{"formula": "As4BaFe4Rb", "sg": "Cmmm", "case": "in the ferromagnetic phase", "xc": "r2SCAN meta-GGA", "DOS(EF) [states/eV per atom]": 0.604, "spin polarization around the Fermi energy [%]": 17.41, "highest spin magnetic moment among all atomic sites [Bohr magnetons]": 2.252}
{"formula": "GeTi", "sg": "P4/nmm", "xc": "DFT (PBE)", "DOS(EF) [states/eV per atom]": 0.620, "⟨vF⟩ [10⁵ m/s]": 4.459}